Simulation summary

Within GGA-PBEsol, a slab cut parallel to the (001) plane of ordered PtGe0.5Si0.5 (approximately 11 Å thick, indexed in the unit cell of the ordered structure) is found to have an a-axis lattice constant of 4.630 Å, a b of 4.919 Å, a mean nearest-neighbour (NN) spacing of 2.414 Å and a thickness d from the bottommost to the topmost atom of 8.738 Å.
Within r²SCAN, Si_N in rock-salt InN (6.25% Si doping) is found to have an a-axis lattice constant of 4.737 Å, a mean dopant–neighbour distance over the 6 closest atoms of 2.523 Å and a change in cell volume per atom of 4.854 %.
Within GGA-PBE, hexagonal close-packed Mg is found to have an a-axis lattice constant of 3.189 Å, a lattice parameter c of 5.209 Å, a ρ of 1.759 g/cm^3, a mean nearest-neighbour (NN) spacing of 3.189 Å and a mean nearest-neighbour (NN) distance of magnesium for a coordination number of 12 of 3.190 Å. In experiments on it, a = 3.209, c = 5.213 Å (hcp, 293 K) and the density is 1730 kg/m³, or 1.73 g/cm³ (298 K).
alpha-PtO2 (space group P-3m1) was studied in rev-vdW-DF2, where its a-axis lattice constant equals 3.151 Å, its lattice parameter c equals 4.079 Å, its ρ equals 10.75 g/cm^3, its mean nearest-neighbour (NN) spacing equals 2.047 Å and its mean nearest-neighbour (NN) distance of platinum for a coordination number of 6 equals 2.047 Å. When it is measured, a = 3.08, c = 4.19 Å (hexagonal) and the density is 10.2 g/cm³.